First-principles data

We ran rev-vdW-DF2 on the dissociation of adsorbed RuOF3 into adsorbed RuOF2 and F on Ru(0001) (remark: this method puts whole depositions too far uphill) and found that its surface reaction energy ΔE, each adsorbate in its own cell is -0.27 eV.
When the bond scission of adsorbed CH3C(CH2)CH3 that gives CH3CCH3* and CH2* on Si-terminated WSi2(112) with the tetragonal crystal structure is calculated with r2SCAN+rVV10//rev-vdW-DF2 (remark: not checked against measurements; the surface itself rearranges), the surface reaction energy ΔE, each adsorbate in its own cell is 0.27 eV.
When the dissociation of adsorbed SiIN(CH3)2 into adsorbed N(CH3)2 and SiI on the Si-terminated C54 TiSi2(111) surface is calculated with optB88-vdW//rev-vdW-DF2 (remark: not checked against measurements), the surface reaction energy ΔE, each adsorbate in its own cell is 0.21 eV.
We ran r2SCAN+rVV10//rev-vdW-DF2 on the decomposition of CH3Cl* into CH3* and Cl* over Ni/Si-terminated NiSi(010) (lattice constants ordered b < a < c) (remark: not checked against measurements) and found that its surface reaction energy ΔE, each adsorbate in its own cell is -2.36 eV.